Calculated properties

rhombohedral chromium silicon tritelluride (CrSiTe₃) (space group R3̄), isolated sheet, layer count 2 by r2SCAN -> hole mass (harmonic mean over directions) 0.261 m_e, largest spin moment on one atom 3.301 μB
thallous oxide (Tl₂O), neutral oxygen monovacancy (VO) in a sheet, O-rich limit, 36-atom supercell by PBEsol (remark: doubtful) -> formation energy 2.11 eV
Ta3NbSi4C8 (space group P3m1) by PBE -> lattice constant a 3.223 Å, lattice constant c 22.02 Å
(110) monoclinic FeNiP₄ surface (space group P2/m), film 7.5 angstroms in thickness by PBEsol (remark: doubtful) -> work function 5.23 eV
AuCuFe₂Bi₂, (001)-oriented film, ca. 8 Å thick by PBEsol -> work function 3.90 eV
PbAs2O6 (space group P-31m) by MACE-MPA-0 (machine-learned potential) -> formation energy -1.45 eV per atom
tetragonal YPbPSe (space group P4/mmm) by WC -> density of states within about 0.2 eV of the Fermi level 0.044 states/eV per atom
cubic Na₃Li₅Se₄ (space group P4̄3m) by r2SCAN+D3(BJ) -> transverse speed of sound in a polycrystal 2.361 km/s, elastic Debye temperature 286.3 K
(112̄0) hcp nickel surface (space group P6₃/mmc), film 5.0 angstroms in thickness by PBE -> spin polarisation near the Fermi level -78.74 %, largest spin moment on one atom 0.756 μB
tetragonal TiTaRu₂ (space group P4/mmm) by PBEsol -> formation energy -0.53 eV per atom
ZrNbB4 (space group Immm) by PBEsol -> volume 9.5 Å³ per atom
orthorhombic Zr₂TiC₃ (space group Immm) by PBE -> mean distance from Ti to its 6 nearest neighbours 2.266 Å